Calculated properties

We ran DFT (PBEsol) on Bi3SbW2O12 [Cm] and found that its mean separation ⟨d⟩ between bismuth and its 6 closest neighbors is 2.423 Å and its mean separation ⟨d⟩ between antimony and its 6 closest neighbors is 2.360 Å.

We ran r2SCAN meta-GGA on As2Bi3La6Sb [C2/m] and found that its mean separation ⟨d⟩ between bismuth and its 6 closest neighbors is 3.305 Å.